Simulation summary

| crystal | symmetry | system | functional | result |
|---|---|---|---|---|
| AgScSe$_2$ | R$\bar{3}$m, rhombohedral | - | r²SCAN | lowest zone-centre optic mode frequency (negative when imaginary) 47.71 1/cm |
| Mg$_5$ZnO$_6$ | P$\bar{3}$m1, trigonal | (0001) plane strained biaxially by +2.25% | PBEsol | lowest zone-centre optic mode frequency (negative when imaginary) 94.01 1/cm; lattice thermal conductivity at 300 K, averaged over x, y and z 9.882 W/m·K; lattice contribution to the thermal conductivity normal to the c axis at 300 K 11.64 W/m·K; phonon thermal conductivity along the c-axis at 300 K 6.355 W/m·K; mean phonon thermal conductivity κ$_{ph}$ at 300 K, excluding phonon-isotope scattering 10.22 W/m·K |
| In$_2$Ga$_3$N$_4$Sb | R3m, rhombohedral | - | r²SCAN | lowest zone-centre optic mode frequency (negative when imaginary) 30.06 1/cm |
| Ta2Ti2GeSi | P4mm | +2.25% shear strain between [110] and [001] | PET-OMAD-S (machine-learned potential) | lowest zone-centre optic mode frequency (negative when imaginary) 73.33 1/cm |
| VB2 | R-3m | on the lattice of WB2 | HSE06 | lowest zone-centre optic mode frequency (negative when imaginary) 243.2 1/cm |
| Na2MnSnSTe3 | Cm | - | PET-OMat-S (machine-learned potential) | lowest zone-centre optic mode frequency (negative when imaginary) 47.58 1/cm |
| ScInSb$_2$S$_6$ | R3m, rhombohedral | (0001) biaxial strain, ε$_∥$ = +3%, ε$_⊥$ = 0 | rVV10 | lowest zone-centre optic mode frequency (negative when imaginary) -52.31 1/cm |
| Al$_4$NPAs$_2$ | P$\bar{4}$2m, tetragonal | (001) plane strained biaxially by -1% | GFN1-xTB (tight binding) | lowest zone-centre optic mode frequency (negative when imaginary) 70.73 1/cm |
| LiMgHgSb | F$\bar{4}$3m, cubic | - | PBEsol | lowest zone-centre optic mode frequency (negative when imaginary) 68.22 1/cm |
| Ta$_2$W$_4$Ti | R$\bar{3}$m, rhombohedral | - | r²SCAN | lowest zone-centre optic mode frequency (negative when imaginary) 125.5 1/cm |
| BaCaAu$_2$P$_2$ | P$\bar{3}$m1, trigonal | - | r²SCAN | lowest zone-centre optic mode frequency (negative when imaginary) 56.38 1/cm |
| ordered Sc$_{0.5}$Al$_{0.5}$N | C2/m, monoclinic | - | PET-MAD-S 1.6 (machine-learned potential) | lowest zone-centre optic mode frequency (negative when imaginary) 207.8 1/cm |
| KInO$_2$ | R$\bar{3}$m, rhombohedral | - | PBEsol+D4 | lowest zone-centre optic mode frequency (negative when imaginary) 116.7 1/cm; relative permittivity ε$_r$ (electronic contribution, averaged over directions) 3.957; isotropically averaged refractive index n(λ → ∞) 1.989; optical anisotropy Δn (n$_e$ − n$_o$) -0.188 |
| B$_7$P$_2$As$_3$Sb$_2$ | R3m, rhombohedral | (11$\bar{2}$0) biaxial strain, ε$_∥$ = +3.6%, ε$_⊥$ = 0 | PET-MAD-S 1.6 (machine-learned potential) | lowest zone-centre optic mode frequency (negative when imaginary) 62.36 1/cm |
| Pb$_2$HgSTe$_2$ | Imm2, orthorhombic | - | PBEsol | lowest zone-centre optic mode frequency (negative when imaginary) -26.30 1/cm |
| ZrCu$_4$Al | F$\bar{4}$3m, cubic | - | PET-MAD-S 1.6 (machine-learned potential) | lowest zone-centre optic mode frequency (negative when imaginary) 102.7 1/cm |